Simulation summary

Q: What does PBEsol ΔSCF on r²SCAN+rVV10 geometries give for a surface As atom (bonded to 3 Ga, and to Ta of the adsorbate; 0.2 Å below the adsorbate-free surface's top heavy atom) beside intact adsorbed TaCl5 on bare, unpassivated (110) GaAs (coverage 0.74 per nm²) (remark: its lab check passed, but had no case like this; its calibration, in a metal, may not carry over)?
A: The As 3d5/2 binding energy (referenced to the vacuum level of the adsorbate-free surface, calibrated to one measured line) is 45.89 eV.